{"formula": "fresnoite-type Rb2V3O8", "xc": "DFT (r2SCAN)", "modulus of rigidity [GPa]": 22, "Young's modulus of elasticity [GPa]": 56}
{"formula": "Ga4Hf3O12", "sg": "C2/m", "xc": "DFT (r2SCAN)", "modulus of rigidity [GPa]": 78, "Young's modulus of elasticity [GPa]": 205}
{"formula": "Rh4Pd2Be5", "sg": "I4mm", "xc": "DFT (r2SCAN)", "bulk modulus [GPa]": 212}
{"formula": "PtSnGe", "sg": "P2_1/c", "xc": "DFT (r2SCAN)", "bulk modulus [GPa]": 110}
{"formula": "Pt5PbBi", "sg": "I4/mmm", "xc": "DFT (LDA)", "mass per unit volume [g/cm3]": 18.93, "Fermi-level density of states [per eV per atom]": 0.43}
{"formula": "delta′-NbN", "xc": "DFT (r2SCAN)", "mass per unit volume [g/cm3]": 8.19, "E_coh per atom [eV atom⁻¹]": 6.74, "Fermi-level density of states [per eV per atom]": 0.308, "experimental value": "NbN (NaCl type, Fm-3m): cohesive energy = 7.49 eV per atom; NbN (fcc, Fm-3m): density = 8.47 g/cm³"}
{"formula": "LaThC2", "sg": "R-3m", "xc": "r2SCAN+rVV10", "modulus of rigidity [GPa]": 33, "Young's modulus of elasticity [GPa]": 90}
{"formula": "Sc2TeS2", "sg": "Immm", "xc": "DFT (r2SCAN)", "formation enthalpy [eV atom⁻¹]": -1.9}
{"formula": "RhPt5", "sg": "P-3m1", "xc": "DFT (r2SCAN)", "magnetic moment [Bohr magnetons per atom]": 0.0}
{"formula": "Cu4Mg3TeO8", "sg": "R-3m", "xc": "r2SCAN+rVV10", "magnetic moment [Bohr magnetons per atom]": 0.0}
{"formula": "Sc5Se6S2", "sg": "P21", "case": "(20-1) surface", "xc": "DFT (r2SCAN)", "work function Φ [eV]": 5.9}
{"formula": "Sr4Ga2O6Te", "sg": "I4/mmm", "xc": "r2SCAN+rVV10", "mass per unit volume [g/cm3]": 5.71, "E_hull (compound itself excluded from the hull) [meV per atom]": -2, "E_coh per atom [eV atom⁻¹]": 5.19}
{"formula": "TiO2", "sg": "C2/m", "xc": "DFT (r2SCAN)", "formation enthalpy [eV atom⁻¹]": -3.3, "experimental value": "TiO2 (phase not stated): formation enthalpy = -944.7 kJ/mol (298 K)"}
{"formula": "Ba2Zn2As2O(111)", "sg": "P-4m2", "xc": "r2SCAN+rVV10", "surface energy [J m-2]": 0.7}
{"formula": "Ti2Nb2Al4Si2C9", "sg": "P-3m1", "xc": "DFT (r2SCAN)", "mass per unit volume [g/cm3]": 4.46, "E_hull (compound itself excluded from the hull) [meV per atom]": 71, "E_coh per atom [eV atom⁻¹]": 6.45, "Fermi-level density of states [per eV per atom]": 0.19}
{"formula": "LuAcS3", "sg": "Pnma", "xc": "r2SCAN+rVV10, without spin-orbit coupling, over all directions", "electron effective mass [m0]": 1.05}
{"formula": "CaLaAlGeTe2(0001)", "sg": "R-3m", "xc": "r2SCAN+rVV10", "ionization potential (IP) [eV]": 6.0}
{"formula": "Lu3TiV7PO24", "sg": "P1", "xc": "hybrid DFT (HSE06)", "theoretical smallest valence-to-conduction band separation at the same k-point [eV]": 2.67, "mass per unit volume [g/cm3]": 5.50, "E_hull (compound itself excluded from the hull) [meV per atom]": 165}
{"formula": "Al6CrO12", "sg": "R-3", "xc": "r2SCAN+rVV10", "mass per unit volume [g/cm3]": 4.09, "E_hull (compound itself excluded from the hull) [meV per atom]": 180, "E_coh per atom [eV atom⁻¹]": 6.02}
{"formula": "TlAlO2(01-15)", "sg": "R-3m", "xc": "DFT (r2SCAN)", "surface energy [J m-2]": 0.4}
{"formula": "Sb16S3F42", "sg": "P1", "xc": "r2SCAN+rVV10", "magnetic moment [Bohr magnetons per atom]": 0.0}
{"formula": "Sc2Ti11Mo8Pt3B24", "sg": "Pmmm", "xc": "DFT (PBEsol)", "atomic volume [Å^3/atom]": 10}
{"formula": "BiSnNb2S4", "sg": "P3m1", "xc": "r2SCAN+rVV10", "mass per unit volume [g/cm3]": 6.24, "E_hull (compound itself excluded from the hull) [meV per atom]": 87, "E_coh per atom [eV atom⁻¹]": 4.90, "Fermi-level density of states [per eV per atom]": 0.36}
{"formula": "La2Ru3Al", "sg": "R-3m", "xc": "revTPSS", "remark": "the magnetic order is undecided", "maximum on-site magnetic moment [μB]": 0.30, "μ0M [T]": 0.00, "spin polarization ratio at the Fermi energy (absolute value) [%]": 0.00, "energy change from FM to the most stable non-FM ordering [meV per magnetic atom]": -1}